Calculated properties

According to DFT (r2SCAN), NiIrPt6 (I4/mmm) has an intensity reflection coefficient at 450 nm of 71 %, an intensity reflection coefficient at 550 nm of 75 %, an intensity reflection coefficient at 633 nm of 75 % and an intensity reflection coefficient at 650 nm of 76 %.
At the r2SCAN+rVV10 level, La$_2$CoGaBi (P4/mmm) shows an intensity reflection coefficient at 450 nm of 49 %, an intensity reflection coefficient at 550 nm of 49 %, an intensity reflection coefficient at 633 nm of 51 % and an intensity reflection coefficient at 650 nm of 51 %.
At the DFT (r2SCAN) level, AgPd3O6 (Cmmm) shows an intensity reflection coefficient at 450 nm of 44 %, an intensity reflection coefficient at 550 nm of 45 %, an intensity reflection coefficient at 633 nm of 45 % and an intensity reflection coefficient at 650 nm of 48 %.
At the DFT (r2SCAN) level, La$_2$Au$_2$In$_3$ (C2/m) shows an intensity reflection coefficient at 450 nm of 51 %, an intensity reflection coefficient at 550 nm of 58 %, an intensity reflection coefficient at 633 nm of 59 % and an intensity reflection coefficient at 650 nm of 60 %.